Calculated properties

compound, space group, case, theory, remark, result
double perovskite calcium orthotellurate, -, Ca self-interstitial (Ca_i), r2SCAN with HSE06 band edges, further charges may be stable, zero-phonon line (ZPL) for hole capture at q = 0 3.44 eV; Franck–Condon shift for hole capture at charge 0 1.19 eV; average phonon energy for hole capture in charge state 0 65 meV; Huang–Rhys factor (lower bound) for hole capture in the 0 charge state 18.4; classical barrier height E_b for nonradiative h⁺ capture at q = 0 1.07 eV; PL band maximum ħω_max for radiative capture of a VBM hole in charge state 0 2.25 eV
tetragonal CdAg2SiTe4(112), I-42m, "Te-terminated, with Ag2CdSi beneath, from the bulk band edges", HSE06 hybrid DFT, -, electron affinity 5.02 eV
tetragonal ZnSrPF, P4/nmm, Fe on the Zn site (FeZn), r2SCAN with HSE06 band edges, -, number of unpaired electrons (q = +1) 5; number of unpaired electrons (q = 0) 4; number of unpaired electrons (q = -1) 3
Bi2O2S, Pnnm, O vacancy, r2SCAN with HSE06 band edges, further charges may be stable, (2+/0) charge transition level above the VBM 1.45 eV; (2+/0) charge transition level below the CBM 0.13 eV
trigonal Mg2SrS3, P-3m1, "F on the S site (FS), site 2d at 1/3 2/3 0.8, in the growth that favours it most", r2SCAN with HSE06 band edges, -, "formation energy (charge +1, Fermi level at VBM) -1.94 eV; formation energy (charge 0, Fermi level at VBM) 1.56 eV"
triclinic Al2Ru3Si3, P-1, "antisite Ru on the Al sublattice (RuAl), site 2i at 0.05 0.64 0.27", r2SCAN with HSE06 band edges, -, (0/-) charge transition level above the VBM 0.15 eV; (0/-) charge transition level below the CBM 0.45 eV; (-/2-) charge transition level above the VBM 0.17 eV; (-/2-) charge transition level below the CBM 0.43 eV; (2-/3-) charge transition level above the VBM 0.54 eV; (2-/3-) charge transition level below the CBM 0.07 eV
monoclinic ordered Hf0.5Zr0.5O2, Pc, "W on the Hf site (WHf), an ordered alloy", HSE06 hybrid DFT, some electrons of W_Hf(-3) may be the host's own, total magnetic moment in charge state -3 1 μ_B
B2 RhSc(111), Pm-3m, "Sc-terminated, with Rh beneath", r2SCAN meta-GGA, -, electron work function 2.93 eV
AgP15, P-1, "(1-10) surface, ending in P over 2 P, 2 P, P and P", r2SCAN+rVV10, -, directionally averaged tensile surface stress 0.0 N/m
rhombohedral PdSr4O6(01-12), R-3c, "terminated by a half-occupied layer of Sr, with O beneath, from the bulk band edges", HSE06 hybrid DFT, -, valence band maximum below the vacuum level 2.97 eV
high-pressure clinoenstatite (magnesium metasilicate), -, Al on the Si site (AlSi), r2SCAN with HSE06 band edges, -, "no-phonon line energy for electron trapping by the defect in charge state 0 5.06 eV; d_FC (electron capture, initial charge state 0) 1.38 eV; mean phonon energy E_ph for capture of an electron by the 0 charge state 76 meV; lower-bound estimate of the Huang–Rhys parameter S for electron trapping in charge state 0 18.1; classical barrier for electron capture by multiphonon emission at a center of charge 0 2.46 eV; emission peak energy for radiative electron capture in charge state 0 3.68 eV"
tetragonal CdBeGe2P4, I-4, O on the P site (OP), r2SCAN with HSE06 band edges, -, (+/0) charge transition level above the VBM 0.22 eV; (+/0) charge transition level below the CBM 1.50 eV; (0/-) charge transition level above the VBM 0.65 eV; (0/-) charge transition level below the CBM 1.06 eV
monoclinic bismuth telluride iodide (BiTeI), P2_1/m, antisite Te on the Bi sublattice (TeBi), HSE06 hybrid DFT, further charges may be stable, (+/-) charge transition level above the VBM 1.12 eV; (+/-) charge transition level below the CBM 0.61 eV; (-/3-) charge transition level above the VBM 1.56 eV; (-/3-) charge transition level below the CBM 0.17 eV
KMgP, P4/nmm, "(001) surface, ending in K over P", r2SCAN meta-GGA, -, outward displacement of the outermost K atoms relative to the slab centre -0.01 Å
zirconium oxide (ZrO2), -, "In_i diffusion, monoclinic, 1+ charge state", RPA+ on r2SCAN's orbitals, this method missed its lab check, hopping barrier within the (1 0 0) plane 2.15 eV
β-gallia, -, complex of Ti on the Ga site and N on the O site (TiGa–NO), HSE06 hybrid DFT, N_O–Ti_Ga(+5) may not be converged; the host may rearrange around N_O–Ti_Ga(+5); shallow levels aren't counted, highest stable charge state q_max 5 e